Computed values

Zr3NbPd8 intermetallic [C2/m, No. 12] | DFT-LDA (remark: doubtful: it includes the strain energy of another functional's geometry) | formation energy: -0.69 eV per atom
LaAgCdP2 [P3m1] | HSE06 hybrid DFT | formation energy: -0.83 eV per atom
HfMo3C2N2 [P3m1] | MACE-MPA-0 (machine-learned potential) | formation energy: -0.33 eV per atom
chalcopyrite AgInSe2 [I-42d] | SevenNet-0 (machine-learned potential) | formation energy: -0.43 eV per atom [measured: formation enthalpy = -241.8 kJ/mol]
Ta8Zr3Nb intermetallic [C2/m, No. 12] | PET-OMAD-S (machine-learned potential) | formation energy: 0.08 eV per atom
MgZnSn intermetallic [F-43m, No. 216] | r²SCAN+SOC | formation energy: -0.12 eV per atom
PdIn2 intermetallic [I4/mcm, No. 140] | TM | formation energy: -0.43 eV per atom
HfTiNiW3 intermetallic [R3m, No. 160] | vdW-DF2 (remark: doubtful: it includes the strain energy of another functional's geometry) | formation energy: 0.02 eV per atom
ZrTiAu intermetallic [I4mm, No. 107] | PET-OMat-S (machine-learned potential) | formation energy: -0.41 eV per atom
Ba2PbGeO6 [P21] | DFT (PBEsol) | formation energy: -2.00 eV per atom
Mg5Zn [P-62m] | DFT (PBEsol) | formation energy: 0.00 eV per atom
Ti2NbWN2 (titanium niobium tungsten nitride) [P4mm, No. 99] | HSE06 hybrid DFT | formation energy: -0.55 eV per atom
TaTiRu6 intermetallic [P4/mmm, No. 123] | PET-OMAD-S (machine-learned potential) | formation energy: -0.19 eV per atom
Ba2SrCaTe4 [Cmmm] | r2SCAN meta-GGA | formation energy: -2.00 eV per atom
Cd2Zn3SSe4 [R3m] | AM05 (remark: doubtful: it includes the strain energy of another functional's geometry) | formation energy: -0.62 eV per atom
C2 Ge1 In1 Ti4 [P-6m2, No. 187] | OFR2 (remark: doubtful: it includes the strain energy of another functional's geometry) | formation energy: -0.86 eV per atom